## Ti2WO7 (space group P21/c)
r2SCAN+rVV10 results
ρ: 5.99 g/cm^3
E_compound − E_competing phases: 21 meV/atom
atomization energy per atom: 6.76 eV atom⁻¹

## BaFe2TiO6 (space group Cm)
r2SCAN+U results
ρ: 5.43 g/cm^3
E_compound − E_competing phases: 30 meV/atom

## Mo5Ga2 (space group Pmmm), nonmagnetic calculation
DFT (r2SCAN) results
ρ: 9.79 g/cm^3
atomization energy per atom: 4.99 eV atom⁻¹
electronic density of states at the Fermi level N(E_F): 0.468 per eV per atom

## NbSeF2 (space group Immm)
r2SCAN+rVV10 results
ρ: 4.70 g/cm^3
atomization energy per atom: 5.17 eV atom⁻¹

## Li3BiO4 (space group P2/c), no spin
DFT (r2SCAN) results
ρ: 5.96 g/cm^3
atomization energy per atom: 3.95 eV atom⁻¹

## ordered Hg0.8Cd0.2Te (space group P3m1)
r2SCAN+rVV10 results
ρ: 7.42 g/cm^3
E_compound − E_competing phases: 8 meV/atom
atomization energy per atom: 1.91 eV atom⁻¹
electronic density of states at the Fermi level N(E_F): 0.00 per eV per atom

## AgNbO4 (space group P1)
DFT (r2SCAN) results
ρ: 5.72 g/cm^3
E_compound − E_competing phases: 90 meV/atom
atomization energy per atom: 5.10 eV atom⁻¹
electronic density of states at the Fermi level N(E_F): 0.09 per eV per atom

## Ba3Ni2O6 (space group I4/mmm)
DFT (r2SCAN) results
ρ: 6.32 g/cm^3
E_compound − E_competing phases: 94 meV/atom
atomization energy per atom: 5.00 eV atom⁻¹
electronic density of states at the Fermi level N(E_F): 0.35 per eV per atom